Al4CO4 (Cmc21), +2% uniaxial strain along [010]
functional: PBEsol
remark: without LO-TO splitting
highest zone-center phonon frequency: 884 cm⁻¹

TaAl₂C₃ (P3̄m1), -2% biaxial strain in the (10-10) plane
functional: r2SCAN
remark: without LO-TO splitting
highest zone-center phonon frequency: 706 cm⁻¹

Ga₄PNSb₂ (Pmm2)
functional: HSE06
remark: without LO-TO splitting
highest zone-center phonon frequency: 523 cm⁻¹

Bi₂SrO₄ (R3̄m), +4.5% uniaxial strain along [11-20]
functional: r2SCAN+D3(BJ)
remark: doubtful: this method may have relaxed the cell to another structure than the given one; without LO-TO splitting
highest zone-center phonon frequency: 700 cm⁻¹

W3Mo (P4/mmm)
functional: r2SCAN
remark: without LO-TO splitting
highest zone-center phonon frequency: 247 cm⁻¹

PbBrI (P21/m)
functional: r2SCAN+rVV10
remark: without LO-TO splitting
highest zone-center phonon frequency: 122 cm⁻¹

In₂FeZr₆ (P6̄2m)
functional: PBEsol
remark: without LO-TO splitting
highest zone-center phonon frequency: 205 cm⁻¹

Si5CGe4 (R3m), -1% uniaxial strain along [0001]
functional: SevenNet-l3i5 (machine-learned potential)
remark: without LO-TO splitting
highest zone-center phonon frequency: 678 cm⁻¹